DFT results

We ran DFT-r2SCAN on double perovskite LiLa2IrO6 and found that its crystallographic density D_x is 7.72 g/cm3, its formation energy with respect to competing phases is -39 meV per atom and its cohesive energy (E_coh) is 5.94 eV atom⁻¹.
When BiGa(BO3)2 (R-3, no. 148) is calculated with DFT-PBE, the crystallographic density D_x is 6.00 g/cm3, the formation energy with respect to competing phases is 15 meV per atom and the cohesive energy (E_coh) is 5.62 eV atom⁻¹.
We ran DFT-r2SCAN on K3ReN3 (Cmcm, no. 63) and found that its crystallographic density D_x is 4.22 g/cm3, its cohesive energy (E_coh) is 3.88 eV atom⁻¹ and its electronic density of states at the Fermi level N(E_F) is 0.44 per eV per atom.
When VRh3Ge4 (Pm, no. 6) is calculated with DFT-r2SCAN, the crystallographic density D_x is 8.85 g/cm3, the formation energy with respect to competing phases is 77 meV per atom, the cohesive energy (E_coh) is 4.99 eV atom⁻¹ and the electronic density of states at the Fermi level N(E_F) is 0.39 per eV per atom.
We ran DFT-r2SCAN on RbNa7Co2O6 (C2/m, no. 12) and found that its crystallographic density D_x is 3.08 g/cm3, its formation energy with respect to competing phases is -4 meV per atom and its cohesive energy (E_coh) is 3.56 eV atom⁻¹.
We ran DFT-PBE on Li14In5 (R-3m) and found that its crystallographic density D_x is 3.18 g/cm3, its formation energy with respect to competing phases is 3 meV per atom, its cohesive energy (E_coh) is 2.05 eV atom⁻¹ and its electronic density of states at the Fermi level N(E_F) is 0.41 per eV per atom.
We ran r2SCAN+rVV10 on Hg2SnS4 (I-4, no. 82) and found that its crystallographic density D_x is 6.14 g/cm3, its formation energy with respect to competing phases is 52 meV per atom and its cohesive energy (E_coh) is 2.77 eV atom⁻¹.
We ran DFT-PBE on NbCrAs (Pnma) and found that its crystallographic density D_x is 8.11 g/cm3, its formation energy with respect to competing phases is 101 meV per atom, its cohesive energy (E_coh) is 5.05 eV atom⁻¹ and its electronic density of states at the Fermi level N(E_F) is 0.72 per eV per atom.
When FrCsSn2I6 (Fm-3m) is calculated with r2SCAN+rVV10, the crystallographic density D_x is 4.81 g/cm3 and the formation energy with respect to competing phases is 19 meV per atom.
We ran r2SCAN+rVV10 on K4SrU3O12 (Im-3m, no. 229) and found that its crystallographic density D_x is 5.86 g/cm3, its formation energy with respect to competing phases is -6 meV per atom and its cohesive energy (E_coh) is 5.96 eV atom⁻¹.
We ran DFT-r2SCAN on La2HfTiO6 (P21/c, no. 14) and found that its crystallographic density D_x is 7.42 g/cm3, its formation energy with respect to competing phases is 74 meV per atom and its cohesive energy (E_coh) is 7.13 eV atom⁻¹.
We ran DFT-r2SCAN on YRh2Al2 (P4/nmm, no. 129) and found that its crystallographic density D_x is 6.55 g/cm3, its cohesive energy (E_coh) is 5.41 eV atom⁻¹ and its electronic density of states at the Fermi level N(E_F) is 0.492 per eV per atom.
When MoMnP (Pnma) is calculated with DFT-r2SCAN, the crystallographic density D_x is 7.92 g/cm3, the cohesive energy (E_coh) is 4.59 eV atom⁻¹ and the electronic density of states at the Fermi level N(E_F) is 0.446 per eV per atom.
We ran r2SCAN+rVV10 on CuBeS2 (P-4m2, no. 115) and found that its crystallographic density D_x is 3.63 g/cm3, its cohesive energy (E_coh) is 4.27 eV atom⁻¹ and its electronic density of states at the Fermi level N(E_F) is 0.394 per eV per atom.
We ran DFT-r2SCAN on UTeO6 (R-3, no. 148) and found that its crystallographic density D_x is 6.60 g/cm3, its formation energy with respect to competing phases is -21 meV per atom and its cohesive energy (E_coh) is 5.19 eV atom⁻¹.
When MnFeIr4 (P4/mmm) is calculated with DFT-r2SCAN, the crystallographic density D_x is 17.83 g/cm3, the formation energy with respect to competing phases is 58 meV per atom, the cohesive energy (E_coh) is 6.24 eV atom⁻¹ and the electronic density of states at the Fermi level N(E_F) is 0.71 per eV per atom.